VMo (Pmmn), (100) face, 9.2 Å thick by vdW-DF3-opt1 (remark: doubtful: it includes the strain energy of another functional's geometry) => surface energy σ 3.38 J/m^2
Fe4Pt3Ni (P4/mmm), (110) face, 7.5 Å thick by HSE06 (remark: doubtful: it includes the strain energy of another functional's geometry) => surface energy σ 2.04 J/m^2
Nb2NiAl3 (P63/mmc), (10-10) face, 8.9 Å thick by SOGGA (remark: doubtful: it includes the strain energy of another functional's geometry) => surface energy σ 2.43 J/m^2
TaCoNi2 (I-4m2), (100) face, 7.2 Å thick by PBEsol => surface energy σ 3.10 J/m^2
Mg6IrPd2 (P-3m1), (10-10) face, 7.9 Å thick by HSE06 (remark: doubtful: it includes the strain energy of another functional's geometry) => surface energy σ 1.11 J/m^2
Sr3Cd2P4 (C2/m), (010) surface, 6.4 Å film by LDA (remark: doubtful: it includes the strain energy of another functional's geometry) => surface energy σ 1.02 J/m^2
Ba2ThAg2Se5 (C2/m), (100) surface, 19.0 Å film by r2SCAN => surface energy σ 0.51 J/m^2
Bi3InSe6 (Cmc21), (110) face, 8.9 Å thick by r2SCAN+D3(BJ)-ATM => surface energy σ 0.22 J/m^2
AgCu5Zn4 (P4/mmm), (101) face, 5.7 Å thick by r2SCAN => surface energy σ 1.51 J/m^2
Ca2Pd6Sb (C2/m), (100) surface, 9.5 Å film by r2SCAN => surface energy σ 1.17 J/m^2
SrMnTeO6 (P312), (11-20) face, 10.2 Å thick by HSE12 (remark: doubtful: it includes the strain energy of another functional's geometry) => surface energy σ 1.27 J/m^2
Zn5Se2Te3 (Imm2), (100) surface, 8.3 Å film by r2SCAN+D4+SOC (remark: doubtful: it includes the strain energy of another functional's geometry) => surface energy σ 0.42 J/m^2